Ir (iridium) in Fm-3m, isolated 1.09 nm thick (110) slab, slab of 8 atomic layers, ordered H adlayer (9.5 atoms/nm²) on the top surface
functional: PBEsol + non-self-consistent spin-orbit coupling on rescaled r2SCAN geometries
density of states at the Fermi level (per atom of the conductor): 1.31 states/(eV atom)

alpha-quartz SiO2 in P3221, C on O's site next to C on Si's site, charge +1, spin 1/2, about C1 symmetry, nucleus: Si with 3 O at 1.60 to 1.62 Å and 1 C at 1.93 Å, 1.93 Å from the atom with the most spin
functional: DD-PBE0 on HSE06 geometries
remark: the isotropic part lacks core polarization
isotropic ²⁹Si hyperfine coupling a: 49.2 MHz
axial ²⁹Si hyperfine coupling b (A∥ = a + 2b): 2.02 MHz

near-interface Si vacancy in HfO2/Si(001), in Si, 3.1 Å from interface 1 (upper Si(001) face in contact with HfO2), site coordinated by 4 Si
functional: DFT (r2SCAN)
remark: one site in one model; includes a wider rearrangement of the stack; the carrier is trapped on other atoms nearby; the same calculation in HSE06 missed its lab check
transition level above valence band of Si (+1/0): 0.53 eV

a-ZrO2, one Kr atom, most favorable site in one cell, center to nearest glass atom 2.26 Å before insertion, shortest contact after insertion 2.53 Å for Kr–O, no thermal motion
functional: r2SCAN+rVV10
remark: a learned potential made the glass; bonds of the glass change
Bader charge of Kr: 0.01 e
largest displacement of an atom of the glass: 0.49 Å
strain energy of the glass: 0.60 eV

(11-20) 180° domain wall in wurtzite ZnO, armchair-type inversion domain boundary, (0001) biaxial strain -2%
functional: DFT (PBEsol)
remark: not checked against measurements
wall energy: 211.7 mJ/m²
barrier for the whole wall to move one step: 170.3 mJ/m²
change in polarization across the wall: 188.1 μC/cm²

WCl5 on the bare CoSi2(111) surface, terminated by a complete Si-Co-Si trilayer, molecular adsorption, coverage 0.91 nm⁻²
functional: vdW-DF2
remark: not checked against measurements; at best metastable, as a reacted form is lower in r2SCAN+rVV10
adsorption energy (negative if bound): -1.02 eV

InAs:S (F-43m, [S] = 1.1×10²¹ cm⁻³, 6.25% of the As sublattice), periodic dopant array, charge state q = 0, cell fixed to the undoped r2SCAN+rVV10 lattice, no SOC
functional: LAK on r2SCAN geometries
remark: the same calculation in HSE06 missed its lab check; the sampled k-points may miss some valleys
Fermi level above the valence band edge: 1.820 eV
rise of the absorption edge: 1.338 eV
optical effective mass of the electrons: 0.271 m_e
unscreened plasma energy: 2.38 eV

Ru(tmm)(CO)3 adsorbed on Ru(0001) precovered with 1.9 tmm per nm², 1.59 nm² cell, tmm: trimethylenemethane
functional: rev-vdW-DF2
longest C-O bond length within the adsorbate: 1.27 Å

H interstitial near the amorphous Hf0.5Zr0.5O2/amorphous SiO2 interface, within amorphous Hf0.5Zr0.5O2, 4.5 Å off interface 1, attached to 1 O in charge state q = +2, to 1 Hf and 1 Zr in charge state q = -2
functional: hybrid DFT (HSE06)
remark: one site in one model
net spin moment (charge state +1): 0.00 μB
length of the H atom's shortest bond, to O (charge state +1): 0.969 Å
intrinsic atomic orbital (IAO) charge of the H atom (charge state +1): 0.40 e

SiH3OC(CH3)(CHC(CH3)(O)) surface species on Mo(111)
functional: r2SCAN+rVV10//rev-vdW-DF2
remark: the same calculation in rev-vdW-DF2 missed its lab check; a lower, chelated state may have been missed
adsorption energy (negative if bound): -4.17 eV
formation energy (against CH4(g), H2O(g), SiH4(g) and H2(g)): 1.66 eV

RhSi (rhodium silicide) in Pnma, native Rh interstitial (Rh(i))
functional: DFT (r2SCAN)
remark: not checked against measurements
migration volume (along b): -1.1 Å³
Vineyard attempt frequency (along b): 5.4 THz
magnitude of the saddle's imaginary frequency (along b): 2.0 THz

amorphous Si3N4, one Ne atom
functional: transition-state theory on rev-vdW-DF2 on r2SCAN+rVV10 geometries
remark: not checked against measurements; a learned potential made the glass; uncertain by an order of magnitude or more; a real film may be far more permeable; in some cells the top is approximate, as no saddle converged
log10 of the permeability in mol/(m s Pa) (dilute gas, 25 °C, median over 5 cells): -89.0
log10 of the permeability in mol/(m s Pa) (dilute gas, 200 °C, median over 5 cells): -61.4
log10 of the permeability in mol/(m s Pa) (dilute gas, 400 °C, median over 5 cells): -47.4
log10 of the permeability in mol/(m s Pa) (dilute gas, 900 °C, median over 5 cells): -33.2

TiSi2 (titanium disilicide) in Fddd, interstitial P atom (P(i)), another low site, P takes a site of Si and pushes that atom out, P next to 3 Si and 4 Ti, host Si displaced off the lattice sites, 0.44 Å from the nearest ideal Si site
functional: PBEsol on rescaled r2SCAN geometries
remark: not checked against measurements; a lower, broken-up form of the interstitial isn't counted
relative energy (above r2SCAN's most stable site, which has P next to 4 Si and 4 Ti, host Si displaced off the lattice sites; without zero-point energy): -0.02 eV

interstitial F in amorphous InGaZnO4 of low density (5.53 g/cm³), mean over sites, Fermi level at the conduction band minimum, against ½F2
functional: HISS
remark: a learned potential made the glass; not checked against measurements
formation energy (charge -1): -4.00 eV

gaseous SnMe3Cl, name: chlorotrimethyltin
functional: ωB97X-D3(BJ)
zero-point energy: 2.992 eV

gas-phase reaction ScPhCl2 → ScCl2 + Ph
functional: PBE0-D3(BJ)
Sc-C distance to the leaving ligand in the reactant: 2.095 Å
total Wiberg-Mayer bond order to the leaving ligand: 0.76
relaxed force constant of the bond that breaks: 221 N/m
Bader charge on the leaving ligand in the reactant: -0.54 e
electronic dissociation energy to unrelaxed fragments: 349 kJ/mol

reaction TeO2F(g) → TeO2(g) + F(g)
functional: r2SCAN-D4//ωB97X-D3(BJ)
remark: not checked against measurements
bond dissociation energy at 0 K: 2.62 eV

nonpolar orthorhombic Pbcn polymorph of HfO2 at an Ni cation fraction of 6.25% and a compensating O-vacancy site fraction of 3.12%, σ = 0, single SQS configuration, Hf30Ni2O62
functional: HSE06 on r2SCAN+rVV10 geometries
remark: not checked against measurements
energy relative to the polar Pca21 phase: 31.9 meV per formula unit

amorphous Al2O3 with 7.2 OH/nm², reaction O-H* + HfI4 → O-HfI3* + HI, 10 Pa gas pressure, 1.11 nm² cell
functional: transition-state theory on r2SCAN+rVV10
remark: this method missed its lab check on sticking probabilities; a higher saddle may lie on the way; a lower path may exist; one patch of a glass that a learned potential made; other bonds change too; the slab has a lower form
log10 of the reverse rate constant in s⁻¹ (250 °C): 12.0
log10 of the reaction probability per collision (250 °C): 0.0

gas-phase electron–CoHF2 collision process yielding the CoF2⁺ fragment ion, a neutral H atom and 2 free electrons
functional: ωB97M-V//ωB97X-D3(BJ)
remark: not checked against measurements
thermochemical threshold energy at 0 K: 12.45 eV

otherwise H-covered Si(110), band of the rock of SiH3 bonded to Si (mixed with the rock of SiH2 bonded to two Si; 2 modes per cell) at the reacting site before the step Si2H5* → SiH* + SiH4(g) (at two bonded surface atoms (Si-Si2H5 and Si-H)), 1.3 nm² cell
functional: DFT (PBEsol)
remark: not checked against measurements; rough, from few k-points
infrared intensity (per cell, summed over both in-plane directions): 13 km/mol

pristine (101) face of TiO2 in the anatase structure, ordered monolayer of the sulfonic acid C12H26O3S (R-SO3H → RSO3* + H*, R = dodecyl, H* on a surface anion), molecules packed at 5.17 per nm², 2 to a cell
functional: rev-vdW-DF2
remark: not checked against measurements
reaction energy per molecule (from the uncoated surface and the gas, negative if favourable): -2.37 eV
reaction energy per area (from the uncoated surface and the gas, negative if favourable): -12.2 eV/nm²

indium gallium oxide (amorphous, 2 In per 1 Ga), O atom (bonded to 2 In and 1 Ga; 3.22 Å from the defect) at interstitial H (charge -1; as H on metal; nearest metals In at 1.9 Å, In at 2.0 Å, In at 2.4 Å, Ga at 2.7 Å and Ga at 3.2 Å)
functional: DFT (r2SCAN)
remark: such values missed their lab check; a learned potential made the glass; usually not the lowest form at this charge
quadrupole coupling C_Q of ¹⁷O: 3.36 MHz
field-gradient asymmetry η: 0.47

Mo3Al in Pm-3n, Cu incorporated on the Mo sublattice (Cu(Mo))
functional: PBEsol + defect scattering theory
remark: not checked against measurements
residual resistivity in the dilute limit: 57.9 μΩ cm per at.%

a-TiSi2O6, reaction Ti-O + H2O → Ti-OH + H-O of one molecule with one Ti-O bond, for the bond with the lowest-lying transition state identified
functional: r2SCAN+rVV10
remark: barely checked against measurements; a learned potential made the glass; probably about 0.2 eV too low, to judge by coupled cluster on molecules; the search is unsure in glasses with a metal
activation barrier (from the molecule's lowest state beside the bond): 0.51 eV

gas-phase dissociative ionization e⁻ + SiMe2(OH) → SiMe2 + OH⁺ + 2 e⁻
functional: CCSD(T)//ωB97X-D3(BJ)
remark: not checked against measurements
thermochemical threshold energy at 0 K: 17.21 eV

a-Si:H with C_H = 10 at.% (simulation cell: H12Si108), reaction Si-H + H2 → Si-H + H2 of one molecule with one Si-H bond, at one 1.5 Å bond picked for a low product, with the attacked Si bonded to 1 H and 3 Si, and the leaving H to 1 Si
functional: PBE0-D3(BJ) on r2SCAN+rVV10 geometries
remark: the same calculation in r2SCAN+rVV10 missed its lab check on reaction energies; a learned potential made the glass; some cells of the glass have a lower form; an exchange, so it measures only a rearrangement of the glass; counted from a lower form of the glass
reaction energy (from the free gas and the empty glass, with the by-product removed to the gas, negative if favourable): 0.00 eV

alpha-gallium nitride, Ge–N complex (Ge(Ga)–N(i)), charge 0, Cs symmetry, local vibrational mode: the 2nd highest of 5, mostly of atoms other than the defect's N
functional: DFT (r2SCAN)
share of the mode's kinetic energy (on an N 1.43 Å from the defect's N): 0.86
share of the mode's kinetic energy (on the defect's N): 0.04
share of the mode's kinetic energy (on a nearby Ge): 0.04
share of the mode's kinetic energy (on a nearby Ga): 0.03

B2 nickel monoaluminide in Pm-3m, Nb incorporated on the Al sublattice (Nb(Al))
functional: DFT (PBEsol)
remark: not checked against measurements
isotropic principal value of the elastic dipole (positive if it expands the crystal): 7.1 eV

amorphous multicomponent oxide with In, Ga and Zn cations in a mole ratio of 10:1:1, O atom (bonded to 4 In; 3.19 Å from the defect) at interstitial H (charge -1; as a hydroxyl; nearest metals In at 2.4 Å, In at 2.5 Å, In at 2.6 Å, In at 2.7 Å and In at 2.9 Å)
functional: DFT (r2SCAN)
remark: not checked against measurements; a learned potential made the glass; the structure isn't a minimum in HSE06; it may ionize in a larger cell; metals trap two of the electrons, and in HSE06 such forms are almost never as stable as charge +1; includes a lasting rearrangement of the glass; without the cell's charged background, about 0.2 eV higher per unit of positive charge; with the core hole its sign may differ
initial-state O 1s binding-energy shift (relative to its element's mean in the defect-free film): 0.01 eV
initial-state O 1s binding-energy shift (relative to the same atom without the defect): -0.17 eV

gaseous TiH(NMe2)3
functional: PBE0-D3(BJ)
Ti-H distance (centre to ligand): 1.736 Å
Ti-N distance (centre to ligand): 1.880 Å
intrinsic atomic orbital charge on the central Ti: 1.22 e
Bader charge on the central Ti: 2.03 e

cleavage of the Si–O bond by aqueous OH⁻ in the Si(OH)2F-OSi(OH)3 cluster model of SiO2, no further explicit waters, etchant at 1 mol/L, associative path
functional: PBE0-D3(BJ)/SMD//B3LYP-D4
remark: this method missed its lab check; with so few waters the separated reactants lie too high, so the etchant seems too reactive
Gibbs energy barrier at 25 °C (largest rise from the reactants or any minimum reached first): 36.9 kJ/mol
log10 of the Eyring rate per bond in s⁻¹ (25 °C, 1 mol/L of etchant): 6.3